First-principles data

We ran LDA on CuIr$_2$Nb (I4/mmm) (remark: doubtful: it includes the strain energy of another functional's geometry) and found that its enthalpy of formation is -0.37 eV/atom.
We ran r2SCAN on scheelite-type VScO$_4$(001) surface (I4$_1$/a) (film thickness 7.9 Å) and found that its electron affinity χ is 5.38 eV.
We ran PBEsol on Ni$_5$Co$_3$ (P2/m) and found that its unit-cell edge length a is 4.894 angstrom, its lattice constant b is 3.464 angstrom, its lattice constant c is 5.453 angstrom, its density is 9.395 g cm⁻³, its avg. NN distance r$_{NN}$ is 2.430 angstrom and its cell angle beta (conventional cell) is 116.0 degrees.
We ran r2SCAN on the neutral $\mathrm{V_{Ir}}$ defect in IrFe$_3$ (R-3m) (Fe-rich environment, 32 atoms per supercell) and found that its formation enthalpy is 1.98 eV.
When the (001) surface of CaMgAuAl (C2/m) (22.7 Å film) is calculated with MACE-MPA-0 (machine-learned potential), the surface energy is 0.82 J/m².
When the (100) surface of TaWO4 (Pmn21) (6.9 Å film) is calculated with HSE06 (remark: doubtful: it includes the strain energy of another functional's geometry), the surface energy is 1.25 J/m².
When the neutral $\mathrm{V_{O}}$ defect (next to 1 Mo and 1 Ti) in MoTi$_2$Ba$_3$O$_9$ (P-3m1) (supercell of 30 atoms) is calculated with r2SCAN, the density of states N(E) averaged over approximately E$_F$ ± 0.4 eV is 0.347 states/eV per atom.
We ran r2SCAN on a neutral S vacancy (site 2 of 2) in Y4SiSeS2 (P2/m) (32-atom cell, from the pure elements) and found that its formation enthalpy is 4.76 eV.
When SnIn$_5$Ag$_2$ (Cm) is calculated with HSE06, the density of states N(E) averaged over approximately E$_F$ ± 0.2 eV is 0.337 states/eV per atom.
When Zn$_2$MgRb$_2$Se$_4$(010) surface (C2/m) (film thickness 6.0 Å) is calculated with HSE06, the avg. NN distance r$_{NN}$ is 2.628 angstrom, the height difference between the highest and lowest nuclei in the film is 4.621 angstrom and the separation of the closest pair of atoms is 2.259 angstrom.
When the $\mathrm{Fe_{Ni}}$ defect in Ni$_4$CeMg (F-43m) (1-in-32 replacement) is calculated with PBEsol (remark: doubtful: the moment doesn't fit the electron count, so bands are partly filled on this k-mesh), the total magnetization of the cell is 2.723 μB and the largest atomic spin magnetic moment is 2.034 μB.
When the $\mathrm{Li_{Au}}$ defect in Sn$_3$Ag$_7$Au$_2$ (Amm2) (1-in-6 replacement) is calculated with PBEsol (remark: doubtful), the density of states N(E) averaged over approximately E$_F$ ± 0.4 eV is 0.318 states/eV per atom.
We ran r2SCAN on the neutral $\mathrm{V_{Au}}$ defect (4-fold site) in Au$_2$LaGe$_2$ (P4/nmm) (supercell of 30 atoms) and found that its average displacement of first-nearest-neighbor atoms away from the defect site is -0.033 angstrom and its max. displacement of host atoms is 0.107 angstrom.
When Au$_6$PdMg$_2$ (C2/m) is calculated with r²SCAN+SOC, the density of states N(E) averaged over approximately E$_F$ ± 0.2 eV is 0.280 states/eV per atom.
We ran r2SCAN on BiSn$_2$Zn(11-20) surface (R3m) (film thickness 4.4 Å) and found that its avg. NN distance r$_{NN}$ is 2.729 angstrom, its height difference between the highest and lowest nuclei in the film is 3.262 angstrom and its separation of the closest pair of atoms is 2.692 angstrom.
When Sc4CdAg (Cmmm) is calculated with LDA, the density of states N(E) averaged over approximately E$_F$ ± 0.4 eV is 1.461 states/eV per atom.
When Sn$_3$Ba$_2$O$_8$(110) surface (C2/m) (film thickness 5.7 Å) is calculated with r2SCAN, the VBM depth below vacuum is 5.03 eV.
We ran HSE06 on RaSr2F6 (I4/mmm) and found that its V/N is 18.1 Å3/atom.
We ran HISS on the $\mathrm{Pb_{Sb}}$ defect in a sheet of CoSb$_2$O$_3$Br$_2$ (25% Pb-doped) (remark: not the ground state) and found that its computed occupied-unoccupied gap is 2.516 eV, its total magnetization of the cell is 7 μB and its largest atomic spin magnetic moment is 3.054 μB.
Measurements on bulk B (phase not stated) find a band gap of 1.5 eV (300 K). When the (10-11) surface of α-B (R-3m) (4.0 Å film) is calculated with HSE06, the computed band gap E$_g$ is 0.47 eV.
We ran PET-OMat-S (machine-learned potential) on SnCu$_3$(311) surface (Pm-3m) (film thickness 10.3 Å) and found that its surface energy is 0.96 J/m².
We ran rVV10 on a sheet of AgHS (Aem2) (1 monolayer) and found that its electron affinity χ is 3.50 eV.
When Ag2TcI6 (R-3) is calculated with r²SCAN+rVV10, the enthalpy of formation is -0.42 eV/atom.
We ran HSE06 on Al$_2$FeMn(110) surface (Cmcm) (film thickness 4.1 Å) and found that its computed band gap E$_g$ is 0.00 eV.